DFT results

According to r2SCAN+rVV10, SrBi3O4I3 (space group I4mm) has a Bi 6s electron count per atom (filled states) of 1.8, a normalized first moment of the occupied Bi 6s projected density of states about the VBM of -9.99 eV, a Bi 6p electron count per atom (filled states) of 1.5, a normalized first moment of the occupied Bi 6p projected density of states about the VBM of -4.61 eV, an O 2p electron count per atom (filled states) of 5.0 and a normalized first moment of the occupied O 2p projected density of states about the VBM of -3.47 eV.
According to r2SCAN+rVV10, tetragonal Br3EuSbYb2 (space group P4/mmm, #123) has a Eu 5d electron count per atom (filled states) of 1.3, a centroid of the occupied Eu 5d PDOS (E_F = 0) of -4.31 eV, a Eu 4f electron count per atom (filled states) of 6.9, a centroid of the occupied Eu 4f PDOS (E_F = 0) of -0.39 eV, an Yb 5d electron count per atom (filled states) of 1.3 and a centroid of the occupied Yb 5d PDOS (E_F = 0) of -4.44 eV.
At the r2SCAN meta-GGA level, Ca4Pu3RuN8 (space group R-3m) shows a Pu 6d electron count per atom (filled states) of 1.7, a centroid of the occupied Pu 6d PDOS (E_F = 0) of -3.32 eV, a Pu 5f electron count per atom (filled states) of 4.9, a centroid of the occupied Pu 5f PDOS (E_F = 0) of -1.26 eV, a Ru 4d electron count per atom (filled states) of 6.6 and a centroid of the occupied Ru 4d PDOS (E_F = 0) of -2.37 eV.
According to r2SCAN meta-GGA, rhombohedral Al5S21Y9 (space group R3, #146) has an Y 4d electron count per atom (filled states) of 1.7, an Al 3p electron count per atom (filled states) of 1.6, a S 3p electron count per atom (filled states) of 4.8 and a normalized first moment of the occupied S 3p projected density of states about the VBM of -2.09 eV.
At the r2SCAN meta-GGA level, orthorhombic CrMgS4Sc (space group Imma, #74) shows a Sc 3d electron count per atom (filled states) of 1.6, a Cr 3d electron count per atom (filled states) of 4.6, a normalized first moment of the occupied Cr 3d projected density of states about the VBM of -1.84 eV, a S 3p electron count per atom (filled states) of 4.9 and a normalized first moment of the occupied S 3p projected density of states about the VBM of -2.30 eV.
According to r2SCAN+rVV10, monoclinic Pa2Rb3Se6U (space group C2/m, #12) has a Rb 4p electron count per atom (filled states) of 6.0, a centroid of the occupied Rb 4p PDOS (E_F = 0) of -12.63 eV, a Pa 6d electron count per atom (filled states) of 2.5, a Pa 5f electron count per atom (filled states) of 1.9, a centroid of the occupied Pa 5f PDOS (E_F = 0) of -0.91 eV and a U 6d electron count per atom (filled states) of 2.3.
According to r2SCAN meta-GGA, tetragonal Ag2AlHf2InPd2 (space group P-4m2, #115) has an In 5s electron count per atom (filled states) of 1.1, a centroid of the occupied In 5s PDOS (E_F = 0) of -6.57 eV, an In 5p electron count per atom (filled states) of 2.6, a centroid of the occupied In 5p PDOS (E_F = 0) of -3.12 eV, an Al 3p electron count per atom (filled states) of 2.6 and a centroid of the occupied Al 3p PDOS (E_F = 0) of -3.14 eV.
According to r2SCAN meta-GGA, Na3Al2As3 (space group Cmcm) has an Al 3p electron count per atom (filled states) of 1.9, an As 4s electron count per atom (filled states) of 1.6, a normalized first moment of the occupied As 4s projected density of states about the VBM of -9.91 eV, an As 4p electron count per atom (filled states) of 4.2 and a normalized first moment of the occupied As 4p projected density of states about the VBM of -1.93 eV.